Simulation summary

Calculations on an O atom (bonded to 2 Ga and 1 Zn at 1.84 to 2.04 Å) in amorphous InGaZnO4 of low density (5.24 g/cm³) (defect-free, quenched sample 5) with r2SCAN (remark: such values missed their lab check; a learned potential made the glass; the sign means little, as η is near 1) yield a ¹⁷O C_Q of 5.55 MHz and an asymmetry η$_Q$ of the quadrupole coupling tensor of 0.90.